First-principles data

1. polar Pca2₁ phase of Hf₀.₅Zr₀.₅O₂ with 18.8 cat.% Y and compensating vacancies on 4.69% of O sites, fully relaxed Hf₁₃Zr₁₃Y₆O₆₁ supercell, one special quasi-random structure: r2SCAN (remark: the polar phase is strongly distorted; a more distorted form of the stress-free polar phase is lower) average clamped static dielectric constant 25.9, low-frequency dielectric constant along [100], the long axis, at constant strain 21.5, b-axis static k value at fixed strain 24.7, static relative permittivity εr along the polar c-axis at constant strain 31.3
2. Hf₀.₅Zr₀.₅O₂, tetragonal, S.G. P42/nmc, cation sites 12.5% Sc and 12.5% Ta, fully relaxed Hf₁₂Zr₁₂Sc₄Ta₄O₆₄ supercell, one special quasi-random structure: PBEsol (remark: the same calculation in r2SCAN+rVV10 missed its lab check; the tetragonal cell is distorted, and is tetragonal only on average) average clamped static dielectric constant 51.4, smallest principal component of the clamped static dielectric tensor 21.3, middle eigenvalue of the static dielectric tensor at fixed strain 53.3, greatest principal value of the static relative permittivity tensor at zero strain change 79.6
3. ZrO₂, tetragonal, S.G. P42/nmc, cation sites 6.25% In and 6.25% Nb, fully relaxed Zr₂₈In₂Nb₂O₆₄ supercell, one special quasi-random structure: r²SCAN+rVV10 (remark: this method missed its lab check) average clamped static dielectric constant 60.2, smallest principal component of the clamped static dielectric tensor 18.0, middle eigenvalue of the static dielectric tensor at fixed strain 80.0, greatest principal value of the static relative permittivity tensor at zero strain change 82.7
4. HfO₂ in the tetragonal P42/nmc structure with Be replacing 3.12% of the cations, charge-balanced by vacancies on 1.56% of the O sites, in-plane cell vectors of the polar phase's (111) plane scaled by +2% biaxial strain, own orientation of lowest energy, one special quasi-random Hf₃₁BeO₆₃ cell: r2SCAN (remark: the same calculation in r2SCAN+rVV10 missed its lab check; the tetragonal cell is distorted, and is tetragonal only on average) average clamped static dielectric constant 28.4, clamped out-of-plane static dielectric constant, with the fourfold axis tilted about 55° from the normal 24.3, smallest principal component of the clamped static dielectric tensor 20.5, middle eigenvalue of the static dielectric tensor at fixed strain 27.6, greatest principal value of the static relative permittivity tensor at zero strain change 37.2
5. N-doped monoclinic ZrO₂ (P21/c) with N on 3.12% of anion sites and charge-compensating vacancies on 1.56% of O sites, sharing the in-plane lattice of the polar phase's (111) film at -2% biaxial strain, in the orientation where its own energy is lowest, Zr₃₂O₆₁N₂ computational cell: r²SCAN+rVV10 (remark: not checked against measurements; the monoclinic phase is strongly distorted) average clamped static dielectric constant 23.4, out-of-plane static dielectric constant at constant strain, long axis about 55° and twofold axis about 55° off the film normal, the normal lying in its acute angle 23.4, ε∞ (mean) 4.98, smallest principal component of the clamped static dielectric tensor 17.7, middle eigenvalue of the static dielectric tensor at fixed strain 23.5, greatest principal value of the static relative permittivity tensor at zero strain change 29.0
6. tetragonal (P42/nmc) ZrO₂ doped with 3.12 at.% C (cation basis), fully relaxed Zr₃₁CO₆₄ supercell, one special quasi-random structure: LDA (remark: the same calculation in r2SCAN+rVV10 missed its lab check; the cell is held, and may deform if free) average clamped static dielectric constant 38.2, smallest principal component of the clamped static dielectric tensor 23.2, middle eigenvalue of the static dielectric tensor at fixed strain 43.8, greatest principal value of the static relative permittivity tensor at zero strain change 47.6
7. Ga-Nb co-doped m-ZrO₂ (P21/c), 3.12 cat% Ga and 3.12 cat% Nb, fully relaxed Zr₃₀GaNbO₆₄ supercell, one special quasi-random structure: PBEsol average clamped static dielectric constant 21.1, smallest principal component of the clamped static dielectric tensor 17.3, middle eigenvalue of the static dielectric tensor at fixed strain 22.0, greatest principal value of the static relative permittivity tensor at zero strain change 24.0
8. o-Hf₀.₅Zr₀.₅O₂ (Pca2₁, polar) with 6.25% of O sites vacant and uncompensated, fully relaxed Hf₁₆Zr₁₆O₆₀ supercell, one special quasi-random structure: r2SCAN (remark: not checked against measurements) average clamped static dielectric constant 23.5, ε∞ (mean) 5.72, low-frequency dielectric constant along [100], the long axis, at constant strain 21.0, b-axis static k value at fixed strain 25.4, static relative permittivity εr along the polar c-axis at constant strain 24.2
9. perovskite-type SrTiO₃ in which barium replaces 3 of the strontium atoms in 4 formula units, lowest arrangement found, (111) film at 0% biaxial strain, space group Pm, pseudocubic axes a ≤ b ≤ c, single domain at 0 K and fixed strain: r²SCAN+rVV10 with PBEsol's Born charges and ε∞ (remark: this method missed its lab check; for one orientation of the dopants; the cell is polar, so this may be a frozen ferroelectric's response; omits the quantum motion that keeps real SrTiO3 non-polar) mean zero-frequency dielectric permittivity ε(0) 70.8, static k value in the film thickness direction 82.6, static relative permittivity along the a axis 86.8, zero-frequency dielectric constant for E ∥ b 62.8, εc(0) 62.8
10. polar Pca2₁ phase of ZrO₂ with 18.8 cat.% Cr and compensating vacancies on 4.69% of O sites, fully relaxed Zr₂₆Cr₆O₆₁ supercell, one special quasi-random structure: r2SCAN (remark: the polar phase is strongly distorted; linear only in small fields) average clamped static dielectric constant 27.0, low-frequency dielectric constant along [100], the long axis, at constant strain 21.9, b-axis static k value at fixed strain 25.9, static relative permittivity εr along the polar c-axis at constant strain 33.2
11. anatase TiO₂:La,Ta (1 La and 1 Ta at Ti sites, 8-formula-unit cell), lowest-energy configuration found, relaxed to zero stress, space group P1, parent anatase axes with a ≤ b, single domain at 0 K and constant strain: PBEsol (remark: the same calculation in r2SCAN+rVV10 missed its lab check; the cell is polar, so this may be a frozen ferroelectric's response) mean zero-frequency dielectric permittivity ε(0) 42.0, static relative permittivity along the a axis 51.2, zero-frequency dielectric constant for E ∥ b 47.1, εc(0) 27.7
12. P21/c ZrO₂ containing clusters of neighboring substitutional Ge atoms at an overall cation fraction of 12.5%, no external stress, supercell composition Zr₂₈Ge₄O₆₄: LDA average clamped static dielectric constant 19.8, smallest principal component of the clamped static dielectric tensor 16.8, middle eigenvalue of the static dielectric tensor at fixed strain 20.3, greatest principal value of the static relative permittivity tensor at zero strain change 22.3
13. HfO₂ in the tetragonal P42/nmc structure with Sr replacing 6.25% of the cations, charge-balanced by vacancies on 3.12% of the O sites, in-plane cell vectors of the polar phase's (111) plane scaled by 0% biaxial strain, own orientation of lowest energy, one special quasi-random Hf₃₀Sr₂O₆₂ cell: LDA (remark: the same calculation in r2SCAN+rVV10 missed its lab check; the tetragonal cell is distorted, and is tetragonal only on average; linear only in small fields) average clamped static dielectric constant 28.1, clamped out-of-plane static dielectric constant, with the fourfold axis tilted about 55° from the normal 30.2, smallest principal component of the clamped static dielectric tensor 23.2, middle eigenvalue of the static dielectric tensor at fixed strain 30.2, greatest principal value of the static relative permittivity tensor at zero strain change 31.1
14. ZrO₂ in the tetragonal P42/nmc structure with Ba replacing 3.12% of the cations, charge-balanced by vacancies on 1.56% of the O sites, in-plane cell vectors of the polar phase's (111) plane scaled by -1% biaxial strain, own orientation of lowest energy, one special quasi-random Zr₃₁BaO₆₃ cell: r²SCAN+rVV10 (remark: this method missed its lab check; linear only in small fields) average clamped static dielectric constant 52.4, clamped out-of-plane static dielectric constant, with the fourfold axis tilted about 55° from the normal 66.5, smallest principal component of the clamped static dielectric tensor 20.9, middle eigenvalue of the static dielectric tensor at fixed strain 50.4, greatest principal value of the static relative permittivity tensor at zero strain change 85.9
15. polar orthorhombic (Pca21) Hf0.5Zr0.5O2 with Y on 6.25% of the cation sites and compensating vacancies on 1.56% of the O sites, (111) film at -1% biaxial strain, one quasi-random Hf15Zr15Y2O63 cell: PBEsol (remark: not checked against measurements) average clamped static dielectric constant 23.5, clamped out-of-plane dielectric constant of the film (static) 23.8, ε∞ (mean) 5.24, low-frequency dielectric constant along [100], the long axis, at constant strain 20.5, b-axis static k value at fixed strain 25.1, static relative permittivity εr along the polar c-axis at constant strain 24.9
16. tetragonal (P42/nmc) HfO₂ doped with 6.25 at.% Ce (cation basis), in-plane cell vectors of the polar phase's (001) plane scaled by -3% biaxial strain, own orientation of lowest energy, one special quasi-random Hf₃₀Ce₂O₆₄ cell: PBEsol (remark: the same calculation in r2SCAN+rVV10 missed its lab check; functionals disagree widely) average clamped static dielectric constant 52.8, out-of-plane static permittivity at constant strain, with the four-fold axis perpendicular to the film 18.9, smallest principal component of the clamped static dielectric tensor 18.9, middle eigenvalue of the static dielectric tensor at fixed strain 57.9, greatest principal value of the static relative permittivity tensor at zero strain change 81.5
17. HfO₂ in the tetragonal P42/nmc structure with Ca replacing 6.25% of the cations, charge-balanced by vacancies on 3.12% of the O sites, in-plane cell vectors of the polar phase's (001) plane scaled by 0% biaxial strain, own orientation of lowest energy, one special quasi-random Hf₃₀Ca₂O₆₂ cell: LDA (remark: the same calculation in r2SCAN+rVV10 missed its lab check; the tetragonal cell is distorted, and is tetragonal only on average) average clamped static dielectric constant 25.8, strain-clamped static relative permittivity normal to the film, fourfold axis perpendicular to the film normal 27.0, smallest principal component of the clamped static dielectric tensor 22.8, middle eigenvalue of the static dielectric tensor at fixed strain 26.7, greatest principal value of the static relative permittivity tensor at zero strain change 28.0
18. Hf₀.₅Zr₀.₅O₂ in the tetragonal P42/nmc structure with Sr replacing 3.12% of the cations, charge-balanced by vacancies on 1.56% of the O sites, in-plane cell vectors of the polar phase's (111) plane scaled by -2% biaxial strain, own orientation of lowest energy, one special quasi-random Zr₁₆Hf₁₅SrO₆₃ cell: LDA (remark: the same calculation in r2SCAN+rVV10 missed its lab check; the tetragonal cell is distorted, and is tetragonal only on average) average clamped static dielectric constant 26.9, clamped out-of-plane static dielectric constant, with the fourfold axis tilted about 55° from the normal 28.3, smallest principal component of the clamped static dielectric tensor 23.0, middle eigenvalue of the static dielectric tensor at fixed strain 28.2, greatest principal value of the static relative permittivity tensor at zero strain change 29.3
19. ZrO₂ in the monoclinic P21/c phase with Ce on 6.25% of cation sites, the dopants occupying adjacent cation planes in turn, planes perpendicular to the polar-phase b axis, no external stress, supercell composition Zr₃₀Ce₂O₆₄: r²SCAN+rVV10 average clamped static dielectric constant 20.7, smallest principal component of the clamped static dielectric tensor 17.1, middle eigenvalue of the static dielectric tensor at fixed strain 21.7, greatest principal value of the static relative permittivity tensor at zero strain change 23.4
20. polar orthorhombic (Pca21) ZrO2 with La on 6.25% of the cation sites and compensating vacancies on 1.56% of the O sites, (001) film at -2% biaxial strain, one quasi-random Zr30La2O63 cell: PBEsol (remark: not checked against measurements) average clamped static dielectric constant 26.4, clamped out-of-plane dielectric constant of the film (static) 30.4, ε∞ (mean) 5.48, low-frequency dielectric constant along [100], the long axis, at constant strain 22.0, b-axis static k value at fixed strain 26.7, static relative permittivity εr along the polar c-axis at constant strain 30.4
21. N-doped monoclinic HfO₂ (P21/c) with N on 9.38% of anion sites and charge-compensating vacancies on 4.69% of O sites, no external stress, supercell composition Hf₃₂O₅₅N₆: r²SCAN+rVV10 average clamped static dielectric constant 18.2, smallest principal component of the clamped static dielectric tensor 16.1, middle eigenvalue of the static dielectric tensor at fixed strain 18.8, greatest principal value of the static relative permittivity tensor at zero strain change 19.6
22. polar Pca2₁ phase of HfO₂ with 6.25 cat.% In and compensating vacancies on 1.56% of O sites, (111) film, 0% biaxial strain, one Hf₃₀In₂O₆₃ SQS: PBEsol (remark: not checked against measurements) average clamped static dielectric constant 22.0, clamped out-of-plane dielectric constant of the film (static) 21.8, ε∞ (mean) 5.10, low-frequency dielectric constant along [100], the long axis, at constant strain 19.6, b-axis static k value at fixed strain 23.8, static relative permittivity εr along the polar c-axis at constant strain 22.6
23. perovskite SrTiO3 with 2 Ta for Ti and 1 Sr vacancy in 8 formula units, lowest arrangement found, stress-free, space group P2, pseudocubic axes a ≤ b ≤ c, single domain at 0 K and fixed strain: LDA (remark: the same calculation in r2SCAN+rVV10 missed its lab check; the cell is polar, so this may be a frozen ferroelectric's response; omits the quantum motion that keeps real SrTiO3 non-polar) mean zero-frequency dielectric permittivity ε(0) 134, static relative permittivity along the a axis 163, zero-frequency dielectric constant for E ∥ b 182, εc(0) 57.8
24. Sc-doped monoclinic Hf₀.₅Zr₀.₅O₂ (P21/c) with Sc on 18.8% of cation sites and charge-compensating vacancies on 4.69% of O sites, fully relaxed Hf₁₃Zr₁₃Sc₆O₆₁ supercell, one special quasi-random structure: LDA average clamped static dielectric constant 17.6, smallest principal component of the clamped static dielectric tensor 15.6, middle eigenvalue of the static dielectric tensor at fixed strain 18.0, greatest principal value of the static relative permittivity tensor at zero strain change 19.1
25. tetragonal (P42/nmc) Hf0.5Zr0.5O2 with Ga on 6.25% of the cation sites and compensating vacancies on 1.56% of the O sites, clamped to the polar phase's (001) plane at 0% biaxial strain, in its own lowest orientation, one quasi-random Hf15Zr15Ga2O63 cell: r²SCAN+rVV10 (remark: this method missed its lab check; the tetragonal cell is distorted, and is tetragonal only on average) average clamped static dielectric constant 48.3, strain-clamped static relative permittivity normal to the film, fourfold axis perpendicular to the film normal 71.3, smallest principal component of the clamped static dielectric tensor 18.7, middle eigenvalue of the static dielectric tensor at fixed strain 52.1, greatest principal value of the static relative permittivity tensor at zero strain change 74.1
26. Y-Nb co-doped m-ZrO₂ (P21/c), 6.25 cat% Y and 6.25 cat% Nb, in-plane cell vectors of the polar phase's (001) plane scaled by +2% biaxial strain, own orientation of lowest energy, one special quasi-random Zr₂₈Y₂Nb₂O₆₄ cell: LDA (remark: not checked against measurements) average clamped static dielectric constant 20.0, static permittivity normal to the film at fixed strain, with its long axis in the film's plane and its twofold axis in the film's plane 22.8, ε∞ (mean) 5.32, smallest principal component of the clamped static dielectric tensor 16.6, middle eigenvalue of the static dielectric tensor at fixed strain 20.4, greatest principal value of the static relative permittivity tensor at zero strain change 22.9
27. tetragonal (P42/nmc) ZrO2 with Gd on 12.5% of the cation sites, Ge on 6.25% of the cation sites and compensating vacancies on 3.12% of the O sites, stress-free, one quasi-random Zr26Gd4Ge2O62 cell: r²SCAN+rVV10 (remark: this method missed its lab check; the tetragonal cell is distorted, and is tetragonal only on average) average clamped static dielectric constant 30.9, smallest principal component of the clamped static dielectric tensor 26.3, middle eigenvalue of the static dielectric tensor at fixed strain 30.6, greatest principal value of the static relative permittivity tensor at zero strain change 35.7
28. polar o-HfO₂ co-doped on the cation sublattice with In (12.5%) and Nb (12.5%), fully relaxed Hf₂₄In₄Nb₄O₆₄ supercell, one special quasi-random structure: HSE06 average clamped static dielectric constant 23.5, low-frequency dielectric constant along [100], the long axis, at constant strain 19.9, b-axis static k value at fixed strain 25.6, static relative permittivity εr along the polar c-axis at constant strain 24.9
29. tetragonal (P42/nmc) HfO2 with Mg on 3.12% of the cation sites and compensating vacancies on 1.56% of the O sites, clamped to the polar phase's (001) plane at +1% biaxial strain, in its own lowest orientation, one quasi-random Hf31MgO63 cell: r2SCAN (remark: the same calculation in r2SCAN+rVV10 missed its lab check; the tetragonal cell is distorted, and is tetragonal only on average) average clamped static dielectric constant 28.7, strain-clamped static relative permittivity normal to the film, fourfold axis perpendicular to the film normal 32.5, smallest principal component of the clamped static dielectric tensor 20.0, middle eigenvalue of the static dielectric tensor at fixed strain 30.6, greatest principal value of the static relative permittivity tensor at zero strain change 35.6
30. ZrO₂ in the tetragonal P42/nmc structure with Sb replacing 12.5% of the cations, charge-balanced by vacancies on 3.12% of the O sites, fully relaxed Zr₂₈Sb₄O₆₂ supercell, one special quasi-random structure: r²SCAN+rVV10 (remark: this method missed its lab check; the tetragonal cell is distorted, and is tetragonal only on average) average clamped static dielectric constant 36.8, smallest principal component of the clamped static dielectric tensor 24.2, middle eigenvalue of the static dielectric tensor at fixed strain 41.6, greatest principal value of the static relative permittivity tensor at zero strain change 44.7
31. monoclinic (P21/c) ZrO2 with B on 12.5% of the cation sites and compensating vacancies on 3.12% of the O sites, stress-free, one quasi-random Zr28B4O62 cell: r2SCAN average clamped static dielectric constant 17.8, smallest principal component of the clamped static dielectric tensor 15.6, middle eigenvalue of the static dielectric tensor at fixed strain 18.3, greatest principal value of the static relative permittivity tensor at zero strain change 19.6
32. polar Pca2₁ phase of Hf₀.₇₅Zr₀.₂₅O₂ with 6.25 cat.% La and compensating vacancies on 1.56% of O sites, fully relaxed Hf₂₃Zr₇La₂O₆₃ supercell, one special quasi-random structure: r²SCAN+rVV10 average clamped static dielectric constant 22.8, low-frequency dielectric constant along [100], the long axis, at constant strain 20.3, b-axis static k value at fixed strain 23.9, static relative permittivity εr along the polar c-axis at constant strain 24.2